First-principles data

[r²SCANh] ordered AlP0.5As0.25Sb0.25 [Cm, #8]: computed band gap = 1.6 eV
[GW (G₀W₀@PBE)] ordered Mg0.5Zn0.5O [P3m1, #156], at 4 GPa: computed band gap = 3.6 eV [experiment: Mg0.5Zn0.5O (alloy): band gap 4.5 eV (film)]
[HSEsol] ordered SrHf0.5Zr0.5O3 [P4/mmm, #123]: computed band gap = 4.9 eV
[RPBE] BSb, freestanding sheet: computed band gap = 0.3 eV
[rSCAN] Ge2PbSi [P-4m2, #115], +1% biaxial strain in the (001) plane: computed band gap = 0.0 eV
[PBE0@PBE] Ge6Si5Sn [Pmm2, #25], -1.5% uniaxial strain along [010]: computed band gap = 1.5 eV
[DFT-LDA] Cl2INa [R-3m, #166]: computed band gap = 1.9 eV
[HSE03] SnGeSb4Te8, sheet, -1% uniaxial strain along a shortest lattice vector: computed band gap = 0.7 eV
[WC] Ni9Al3C [P4/mmm]: computed band gap = 0.0 eV
[DFT-LDA] CoO4V [Cmmm, #65]: computed band gap = 0.0 eV
[HSE06@PBE] BaSrZr2O6 [Amm2]: computed band gap = 5.2 eV
[PBE+D3] SeZn [P6_3/mmc, #194]: computed band gap = 0.0 eV [experiment: SeZn (F-43m): band gap 2.69 eV (bulk, UV-Vis absorption)]
[GGA-PBEsol] SZn [P6_3mc, #186], started as P63mc: computed band gap = 2.1 eV [experiment: SZn (phase not stated): band gap 3.68 eV (300 K, direct)]
[GGA-PBEsol] BV [Fm-3m, #225], -2.25% uniaxial strain along [110]: computed band gap = 0.0 eV [experiment: unstrained BV (Cmcm): band gap 0 eV (metallic, no gap)]
[GGA-PBEsol] O3SrZr [P4mm, #99]: computed band gap = 3.3 eV
[GGA-PBEsol] NbS [F-43m, #216]: computed band gap = 0.0 eV
[r²SCANh] K2O4W [C2/m, #12], at 9 GPa: computed band gap = 5.9 eV
[GGA-PBEsol] NiCu7 [C2/m], +1.2% biaxial strain in the (001) plane: computed band gap = 0.0 eV
[GGA-PBEsol] CoMnSb [I-4m2, #119] (remark: not the ground state): computed band gap = 0.0 eV
[GGA-PBEsol] S4SnTi, freestanding sheet, -1.5% uniaxial strain along a shortest lattice vector: computed band gap = 0.0 eV
[GGA-PBEsol] MoN7W6 [P-6m2, #187], +2% biaxial strain in the (11-20) plane: computed band gap = 0.0 eV
[GW (G₀W₀@PBE)] AgCuO6Ta2 [R32, #155]: computed band gap = 1.5 eV
[GGA-PBE] ordered In0.6Al0.4As0.4Sb0.6 [Imm2, #44], -2.25% biaxial strain in the (001) plane: computed band gap = 0.0 eV
[GGA-PBEsol] Ba3O9Ti2Zr [P4mm, #99], at 15 GPa: computed band gap = 2.0 eV